Calculations on the point defect P(Se) (next to 2 Hf and 1 V) in Hf2ZrV2Se10 (C2/m) (with 5% phosphorus) with HSE06+D3(BJ) (remark: doubtful: the cells may differ in a second way, such as a distortion that only some of them made, so their differences needn't come from the stated change) yield a density of states within about 0.4 eV of the Fermi level of 0.158 states/eV per atom, a spin polarisation near the Fermi level of 18.25 % and a net spin moment of the cell of 3.973 μB.
Calculations on the LaPd2Ga(10-10) surface (R-3m) (7.6 Å thick) with r2SCAN+SOC (remark: doubtful: it includes the strain energy of another functional's geometry) yield a surface energy of 1.3 J/m2.
With r2SCAN+rVV10, we obtain for La2NiAu2 (C2/m) a density of states within about 0.2 eV of the Fermi level of 0.567 states/eV per atom.
With TASK, we obtain for the neutral point defect C(i) in Sc2VPt9 (P4/mmm) (supercell of 24 atoms) (remark: doubtful) a net spin moment of the cell of 2.238 μB.
Calculations on NbNi17 (P-6m2) (distant dopant pair) with GGA-PBEsol yield a density of states within about 0.4 eV of the Fermi level of 1.526 states/eV per atom, a spin polarisation near the Fermi level of -47.38 %, a net spin moment of the cell of 13.51 μB, a largest spin moment on one atom of 0.603 μB and an interaction energy of the pair (negative for attraction) of -0.346 eV.
With PET-OMat-S (machine-learned potential), we obtain for the neutral point defect Va(Ag) in FePd9Ag2 (P4/mmm) (relative to the pure elements, supercell of 24 atoms) a formation energy of 1.4 eV.
Calculations on La3AuGa2 (P4/mmm) with rMS-RPBEl yield a density of states within about 0.2 eV of the Fermi level of 0.908 states/eV per atom.
Calculations on VFeGa (I4mm) with r²SCAN yield a volume of 12 Å³/atom.
Calculations on Co2IrPtAl12 (Pm) with PBEsol+DMFT yield a largest lasting moment of a d shell in the paramagnet of 0.573 μB, a largest instantaneous moment of a d shell of 1.526 μB and a mass enhancement of the quasiparticles of 1.527.
Calculations on MnIr5 (Cmmm) with SevenNet-l3i5 (machine-learned potential) (remark: without LO-TO splitting) yield a highest zone-center phonon frequency of 211 cm-1.
With PET-OMat-S (machine-learned potential), we obtain for KTlCl2 (Fm-3m) (remark: without LO-TO splitting) a highest zone-center phonon frequency of 120 cm-1.
With HSE06, we obtain for a neutral Au-on-Pd antisite in Zr2PdAu (P4/mmm) (32-atom cell, from the pure elements) (remark: doubtful: it includes the strain energy of another functional's geometry) a formation energy of 0.4 eV.
Calculations on Ti5TaCo4 (P4/mmm) with GGA-PBEsol yield an elastic constant C13 of 150.0 GPa, an elastic constant C33 of 199.7 GPa, an elastic constant C44 of 72.24 GPa, a largest spin moment on one atom of 0.753 μB, a Poisson's ratio (Hill average) of 0.357 and a longitudinal speed of sound in a polycrystal of 5.596 km/s.
With HSEsol, we obtain for the (110) surface of VSnS4 (Imma) (9.8 Å film) (remark: doubtful) a work function of 5.9 eV.
Calculations on ScRuIn (I4mm) with PET-OMat-S (machine-learned potential) yield an elastic constant C44 of 72.46 GPa, a Poisson's ratio (Hill average) of 0.280, a longitudinal speed of sound in a polycrystal of 4.919 km/s, a transverse speed of sound in a polycrystal of 2.718 km/s and an elastic Debye temperature of 340.9 K.
With r²SCAN, we obtain for the Nb2Pd(100) surface (Fmmm) (3.6 Å thick) a surface energy of 2.4 J/m2.